DFT results

HSE06 run on InGaZnO4 in No. 10, (Vac_Zn–Sn_In) defect complex, Ga and Zn ordered in rows, charge 0, spin 1/2, on the In site with 6 O at a mean 2.19 Å, about C1 symmetry, nucleus: In with 6 O at 2.13 to 2.24 Å, 3.3 Å from the atom with the most spin (remark: this charge is never the stable one; the isotropic part lacks core polarization) finished: principal ¹¹⁵In hyperfine value (smallest in size) = -6.31 MHz, principal ¹¹⁵In hyperfine value (middle in size) = -6.60 MHz, principal ¹¹⁵In hyperfine value (largest in size) = -6.77 MHz
HSE06 run on cubic In2O3, (N_O–N_O) defect complex, charge +1, spin 1/2, about C2 symmetry, nucleus: In with 5 O at 2.11 to 2.24 Å and 1 N at 2.30 Å, 2.3 Å from the atom with the most spin, mean of 2 alike (remark: rough, as it's sensitive to the k-mesh; the isotropic part lacks core polarization) finished: principal ¹¹⁵In hyperfine value (smallest in size) = -32.2 MHz, principal ¹¹⁵In hyperfine value (middle in size) = -45.3 MHz, principal ¹¹⁵In hyperfine value (largest in size) = -47.0 MHz